We ran HSE06 on a (110)-oriented Mo3Ti5 surface (P4/mmm) (11.2 Å film) and found that its DOS within ~0.2 eV of E_F is 0.919 states/eV per atom. When GaPu3 (Pm-3m) is calculated with PBEsol+SOC (remark: not the ground state), the DOS within ~0.2 eV of E_F is 3.208 states/eV per atom, the maximum site-projected spin moment is 4.597 Bohr magnetons and the highest atom-resolved orbital moment m_L in absolute value is 1.993 Bohr magnetons. We ran r²SCAN+SOC on SnPdRhHf (F-43m) and found that its DOS within ~0.2 eV of E_F is 0.537 states/eV per atom and its mean carrier speed at the Fermi energy is 4.065 10⁵ m/s. We ran rev-vdW-DF2 on a (10-11)-oriented Mo4Ti surface (R-3m) (11.0 Å film) and found that its DOS within ~0.2 eV of E_F is 0.871 states/eV per atom. When a (001)-oriented InAg2 surface (I4_1/amd) (12.6 Å film) is calculated with vdW-DF2, the DOS within ~0.2 eV of E_F is 0.389 states/eV per atom. We ran HSE06 on a (100)-oriented Ni2MgCa2 surface (Immm) (8.3 Å film) and found that its DOS within ~0.2 eV of E_F is 0.466 states/eV per atom. When a (110)-oriented ZnPd2Fe surface (P4/mmm) (3.9 Å film) is calculated with r²SCAN, the DOS within ~0.2 eV of E_F is 0.709 states/eV per atom, the spin polarization P close to the Fermi level is -60.50 % and the maximum site-projected spin moment is 3.276 Bohr magnetons. We ran HSE06 on the (100) surface of BaMnIrAs2 (I-4m2) (3.9 Å film) (remark: not the ground state) and found that its DOS within ~0.2 eV of E_F is 0.145 states/eV per atom and its maximum site-projected spin moment is 4.266 Bohr magnetons. We ran HSE06 on a (110)-oriented PdIr4Nb5 surface (P4/mmm) (8.0 Å film) and found that its DOS within ~0.2 eV of E_F is 0.648 states/eV per atom. We ran HSE06 on a (110)-oriented Co7Ge3 surface (C2/m) (14.3 Å film) and found that its DOS within ~0.2 eV of E_F is 0.168 states/eV per atom, its spin polarization P close to the Fermi level is 32.54 % and its maximum site-projected spin moment is 1.984 Bohr magnetons. When a (10-11)-oriented copper germanide surface (P6_3/mmc) (12.2 Å film) is calculated with LDA (VWN), the DOS within ~0.2 eV of E_F is 0.314 states/eV per atom. We ran vdW-DF-cx on a (100) film of HfNbAg (about 8 Å thick, with Au for the outermost Ag) and found that its DOS within ~0.2 eV of E_F is 0.813 states/eV per atom. We ran r²SCAN on the (11-20) surface of Co4PtNi2 (R3m) (3.8 Å film) and found that its DOS within ~0.2 eV of E_F is 0.845 states/eV per atom, its spin polarization P close to the Fermi level is -63.35 % and its maximum site-projected spin moment is 2.176 Bohr magnetons. When a (001)-oriented Zn2Au2Ni surface (C2/m) (5.3 Å film) is calculated with vdW-DF2, the DOS within ~0.2 eV of E_F is 0.418 states/eV per atom. When a (010)-oriented PdPt4Zr surface (Cmcm) (17.8 Å film) is calculated with TASK, the DOS within ~0.2 eV of E_F is 0.615 states/eV per atom. We ran rMS-RPBEl on a (010)-oriented Nb2AsP surface (Imm2) (10.2 Å film) and found that its DOS within ~0.2 eV of E_F is 0.579 states/eV per atom.